Formula, Symmetry, System, Functional, Remark, Surface energy σ [J/m^2]
Ni3Sn2, Pnma, "(100) surface, 14.1 Å film", DFT-LDA, doubtful: it includes the strain energy of another functional's geometry, 1.7
ScTaFeCo, P4mm, "(110) surface, 4.3 Å film", SevenNet-l3i5 (machine-learned potential), -, 1.4
CrSi, P213, "(001) surface, 6.8 Å film", DFT (PBE), doubtful: it includes the strain energy of another functional's geometry, 2.3
In2GaP3, Imm2, "(010) surface, 18.2 Å film", DFT (PBEsol), -, 0.7
ScPdZnAl intermetallic, "F-43m, no. 216", "(110) surface, 9.0 Å thick film", DFT-LDA, doubtful: it includes the strain energy of another functional's geometry, 1.8
4H-ZnS, P63mc, "(10-10) surface, 16.7 Å film", PBEsol+D3, doubtful: it includes the strain energy of another functional's geometry, 0.9
Au3Bi intermetallic, "Pmmn, no. 59", "(100) surface, 11.6 Å thick film", PBE+D4, doubtful: it includes the strain energy of another functional's geometry, 1.1
yttrium scandium indium nitride Y2Sc2InN5, "I4mm, no. 107", "(110) surface, 4.7 Å thick film", DFT (PBE), doubtful: it includes the strain energy of another functional's geometry, 0.9
NiPt, R-3m, "(10-10) surface, 4.6 Å film", MEAM (force field), -, 1.9
Ru2GeSi, "P21, no. 4", "(001) surface, 9.5 Å thick film", PET-OMat-S (machine-learned potential), -, 2.0
FeB-type TiSi, Pnma, "(010) surface, 7.2 Å film", PET-OMat-S (machine-learned potential), -, 1.9
hafnium titanium nitride HfTiN, "Cmmm, no. 65", "(010) surface, 7.5 Å thick film", DFT (r2SCAN), -, 2.8
HfPtGe2, Pmn21, "(010) surface, 11.5 Å film", DFT-LDA, doubtful: it includes the strain energy of another functional's geometry, 1.7
WC-type NbN, "P-6m2, no. 187", "(11-20) surface, 10.2 Å thick film", optB88-vdW, doubtful: it includes the strain energy of another functional's geometry, 3.2
hafnium titanium silicide HfTiSi2, "Pmc21, no. 26", "(010) surface, 10.3 Å thick film", DFT (PBE), -, 2.4
WC-type CrC, P-6m2, "(11-20) surface, 6.7 Å film", PW91, doubtful: it includes the strain energy of another functional's geometry, 3.5
FeB-type HfSi, Pnma, "(001) surface, 7.9 Å film", PET-OMat-S (machine-learned potential), -, 2.2
hexagonal Laves phase CaMg2, -, "(10-10) surface, 16.2 Å thick film", MEAM (force field), -, 0.7
lead cadmium telluride PbCdTe2, "R-3m, no. 166", "(11-20) surface, 6.5 Å thick film", DFT-LDA, -, 0.5
InAl2BP4, "P3m1, no. 156", "(11-20) surface, 5.6 Å thick film", DFT (PBEsol), -, 0.6
titanium nickel sulfide TiNiS2, "Imm2, no. 44", "(010) surface, 11.2 Å thick film", DFT (r2SCAN), doubtful: it includes the strain energy of another functional's geometry, 0.9
Al2PAs, "R3m, no. 160", "(11-20) surface, 9.9 Å thick film", PBE+D3(BJ), doubtful: it includes the strain energy of another functional's geometry, 1.0
wurtzite ZnO, P63mc, "(10-10) surface, 8.5 Å film", DFT-LDA, -, 1.4
Cu3Al intermetallic, "Pmmn, no. 59", "(100) surface, 4.2 Å thick film", EAM (force field), -, 1.4
alpha-NaFeO2-type SrHfN2, -, "(11-20) surface, 9.9 Å thick film", PET-MAD-S 1.6 (machine-learned potential), -, 1.5
MgSiO3, C2/m, "(100) surface, 10.4 Å film", MACE-MPA-0+D3(BJ) (machine-learned potential), -, 1.2
CuAlTe2, R-3m, "(11-20) surface, 7.9 Å film", SevenNet-l3i5 (machine-learned potential), -, 0.0
α-quartz-type CO2, -, "(0001) surface, 6.1 Å thick film", PET-MAD-S 1.6 (machine-learned potential), -, -0.9
Co3NiCu2 intermetallic, "C2/m, no. 12", "(100) surface, 6.2 Å thick film", SevenNet-0 (machine-learned potential), -, 1.6
TaNbAsP, "Imm2, no. 44", "(010) surface, 5.1 Å thick film", DFT (r2SCAN), doubtful: it includes the strain energy of another functional's geometry, 2.7
zirconium titanium nitride ZrTiN2, "C2/m, no. 12", "(010) surface, 4.7 Å thick film", PET-OMat-S (machine-learned potential), -, 2.5
titanium tungsten germanide TiWGe, "P-62m, no. 189", "(10-10) surface, 6.1 Å thick film", DFT (PBE), doubtful: it includes the strain energy of another functional's geometry, 2.1